When a near-interfacial H_i defect in the SiO2-on-Si(001) structure (model #2) (1.2 Å into the Si from interface 1, bonded to 2 Si at charge +1, bonded to 1 O at charge -1) is calculated with HISS (remark: one site in one model; the H stays a proton, with its electrons on the stack's own atoms; the same calculation in HSE06 missed its lab check), the 0/-1 CTL with respect to the VBM of Si is 1.18 eV.